Compound	Space group	Case	Functional	Remark	Result
SiO₂ (amorphous)	-	one H2 molecule, closest guest–host pair H···O at 2.42 Å, in one cell's bottleneck, bounded by a ring of 6 Si plus 6 O and centred 2.3 Å from the nearest atom of the glass without the guest	rev-vdW-DF2 on r2SCAN+rVV10 geometries	not checked against measurements; a learned potential made the glass	barrier to permeation (highest point of the easiest path through the glass, relative to the free gas) 0.31 eV; barrier to diffusion (highest point of the easiest path through the glass, relative to the lowest site) 0.45 eV
a-InGaZnO₄ at a low density of 5.53 g/cm³	-	O atom (bonded to 1 Ga and 2 Zn; 3.80 Å from the defect) at interstitial H (charge -1; as a hydroxyl; nearest metals In at 2.5 Å, Ga at 2.5 Å, Ga at 2.6 Å, Zn at 2.6 Å and In at 3.1 Å)	r²SCAN	such values missed their lab check; a learned potential made the glass; metals trap two of the electrons, and in HSE06 such forms are almost never as stable as charge +1; includes a lasting rearrangement of the glass	quadrupole coupling C_Q of ¹⁷O 5.39 MHz; field-gradient asymmetry η 0.27
β-Si3N4	P63/m	Mg on Si's site, charge -1, spin 1/2, about Cs symmetry, nucleus: Si with 4 N at 1.73 to 1.74 Å, 3.34 Å from the atom with the most spin, mean of 4 alike	HSE	the isotropic part lacks core polarization	principal ²⁹Si hyperfine value (smallest in size) 2.26 MHz; principal ²⁹Si hyperfine value (middle in size) 3.82 MHz; principal ²⁹Si hyperfine value (largest in size) 3.96 MHz
gaseous GaH3(SMe2)	-	name: (dimethyl sulfide)trihydridogallium	ωB97M-V//ωB97X-D3(BJ)	the ion is at best metastable	Ga 4p share of the extra electron's orbital in the fragmented anion 80 %; Ga 4s share of the extra electron's orbital in the fragmented anion 9 %; H 1s share of the extra electron's orbital in the fragmented anion 7 %; root-mean-square radius of the extra electron's orbital in the fragmented anion 2.2 Å
periclase (MgO)	-	K-on-Mg substitution, charge state -1	r²SCAN	-	on-site force constant of K (in any direction) 15.1 eV/Å²
O₂ on an amorphous Al₂O₃ film surface with [OH] = 7.2 nm⁻²	-	adsorbed without dissociation, 0.90/nm²	r2SCAN+rVV10	not checked against measurements; one small patch, and a learned potential made the glass; the surface is metastable, as it has a lower form	adsorption energy (negative if bound) -0.22 eV
4H-SiC	P6₃mc, no. 186	interstitial H next to a N-on-C substitution, 4H polytype, charge +1, spin 1/2, on the quasi-cubic site of C, about Cs symmetry, nucleus: C with 4 Si at 1.89 to 1.90 Å and 1 H at 2.06 Å, 2.06 Å from the atom with the most spin, mean of 2 alike	PBEsol on HSE06 geometries	this charge is never the stable one	isotropic ¹³C hyperfine coupling a 20.7 MHz; axial ¹³C hyperfine coupling b (A∥ = a + 2b) 5.96 MHz; net spin on the atom (in its Voronoi cell) 0.058 electrons
bare ruthenium(0001)	-	reaction SiH2(NEt2)2 → C8H21N2Si* + H* (by C-H scission; SiH2(NEt2)2 = bis(diethylamino)silane), 1.57 nm² of surface per supercell	r2SCAN+rVV10	other bonds change too	C-H distance at the transition state (a bond that the reaction breaks) 1.55 Å; lower bound on the transition state's imaginary frequency 999 cm-1
reaction Ni(iPr-amd)* → Ni(CH3CH(CH2)NC(CH3)NCH(CH3)CH3)* + H* on Al/Ni-terminated NiAl(110)	-	iPr-amd: N,N'-diisopropylacetamidinate	harmonic transition-state theory on optB88-vdW//rev-vdW-DF2	the same calculation in rev-vdW-DF2 missed its lab check on barriers; the barrier may be too low, as DFT didn't follow the whole path	log10 of the forward rate constant in s⁻¹ (200 °C) 5.1; log10 of the forward rate constant in s⁻¹ (300 °C) 6.5; log10 of the forward rate constant in s⁻¹ (400 °C) 7.4; log10 of the backward rate constant in s⁻¹ (300 °C, per site at unit coverages) 11.2
SiF₂/Mo(111) adsorption system	-	-	RPBE//rev-vdW-DF2	the same calculation in rev-vdW-DF2 missed its lab check on binding energies	harmonic free energy of adsorption at 10 Pa (200 °C) -1.10 eV; harmonic free energy of adsorption at 10 Pa (300 °C) -0.84 eV; harmonic free energy of adsorption at 10 Pa (400 °C) -0.58 eV
amorphous multicomponent oxide with In, Ga and Zn cations in a mole ratio of 3:1:1	-	O atom (bonded to 3 In and 1 Zn at 1.97 to 2.51 Å), pristine, quenched model 1	r2SCAN with semicore states	such values missed their lab check; a learned potential made the glass; the sign means little, as η is near 1	quadrupole coupling C_Q of ¹⁷O 2.42 MHz
Zr solute atom at the Σ3 (112) symmetric tilt grain boundary about [11̄0] in fcc Cu	-	one impurity atom per 0.63 nm²	r²SCAN	not checked against measurements	free-surface segregation energy from a substitutional site in bulk Cu (negative if bound) (solute at its most stable site on either fracture surface) -0.45 eV
amorphous HfO2 with 6.7 OH per nm²	-	reaction Hf(NMe2)4 → HfC8H24N4(H)* (in which the surface's O-H bond parts, with what it took from the surface in brackets; Hf(NMe2)4 = tetrakis(dimethylamido)hafnium) at a full inhibitor layer of chlorotrimethylsilane (bound by SiMe3Cl + H* → SiC3H9* + HCl; 2.5 per nm²), less one molecule per cell,, 1.19 nm² cell	optB88-vdW//r2SCAN+rVV10	not checked against measurements; one patch of a glass that a learned potential made	transition-state energy (relative to the separated reactants) -1.14 eV; activation barrier (from the adsorbed state) 0.23 eV; shift of the transition-state energy by the inhibitor (inhibited less uninhibited surface, each at its best site) 1.14 eV
single Zr adatom on P6/mmm Zr₄Al₃(101̄1) with mixed Al/Zr termination	-	lowest-energy displacement pattern found for the top atoms in the termination's own unit cell	RPBE	not checked against measurements; its lowest form is Zr on Al's site plus Al adatom; uses lower magnetic states in which it wasn't relaxed	effective formation energy (against the bulk, stoichiometric crystal at 300 °C) 0.94 eV
otherwise H-covered 2×1 Si(001) under an in-plane strain of −1.5%	-	reaction Cl* + H* → HCl(g) (recombinative desorption) at the two atoms of one dimer (Si-Cl and Si-H), slab model with a 2.29 nm² lateral cell	ωB97M-V//r2SCAN+rVV10	not checked against measurements	reaction energy (to the separated products) 3.17 eV; reaction energy (to the adsorbed products, before desorption) 2.83 eV; desorption energy of the gaseous product 0.34 eV
amorphous multicomponent oxide with In, Ga and Zn cations in a mole ratio of 1:2:1	-	Ga atom (bonded to 4 O; 3.48 Å from the defect) at interstitial H (charge -1; as H on metal; nearest metals Zn at 1.5 Å, Ga at 2.1 Å, In at 3.3 Å, Zn at 3.4 Å and Ga at 3.5 Å)	r²SCAN	not checked against measurements; a learned potential made the glass; usually not the lowest form at this charge; includes a lasting rearrangement of the glass; without the cell's charged background, about 0.2 eV higher per unit of positive charge; with the core hole its sign may differ	initial-state Ga 1s binding-energy shift (relative to its element's mean in the defect-free film) 0.46 eV; initial-state Ga 1s binding-energy shift (relative to the same atom without the defect) 0.23 eV